First-principles data

## TiGeO4 in No. 26, neutral Ti monovacancy (VTi), 24-atom supercell
PBEsol results
net spin magnetisation per cell: 0.000 μB
largest atomic spin magnetic moment: 0.580 μB

## CoPt3Cu4 in P-1
r2SCAN results
theoretical VBM–CBM gap: 0.00 eV

## Ti4MnIr, (110)-oriented film, approx. thickness 8 Å, Cu instead of the outermost Ir
r2SCAN results
theoretical VBM–CBM gap: 0.00 eV

## Pt2B in No. 194, Pt-site Ir (IrPt), 1 out of 16
r2SCAN results
average DOS within approximately ±0.4 eV of the Fermi level: 0.474 states/eV per atom

## ordered Sn0.5Ge0.5Bi2Se4 in No. 8
PET-MAD-S 1.6+D3(BJ) (machine-learned potential) results
lowest ω_opt(Γ) (< 0 if imaginary): 34.07 cm-1

## CoVO4 in No. 12
HSE06 results
remark: doubtful: it includes the strain energy of another functional's geometry
formation energy: -1.90 eV/atom

## ZrS3 in No. 11, Zr-site vanadium, 1 out of 8
DD-RSH-CAM results
net spin magnetisation per cell: 1 μB
largest atomic spin magnetic moment: 1.620 μB

## ScMnRuSi2 in I-4m2
HSE06 results
cell volume per atom: 15.4 Å3/atom